Computed values

According to HSE06, Sc on Zr's site next to Si on Zr's site in monoclinic ZrO2 [P21/c] (in its lowest form at each charge) (remark: not checked against measurements) has a relaxation volume (charge -1, Fermi level at the valence band top) of 1.1 Å³, a relaxation volume (charge -1, Fermi level at the conduction band bottom) of 1.7 Å³, a slope of the formation energy with tensile biaxial strain in the (001) plane (charge -1, Fermi level at the valence band top) of 103 meV/% and a slope of the formation energy with tensile strain under uniaxial stress along [100] (charge -1, Fermi level at the valence band top) of -3 meV/%.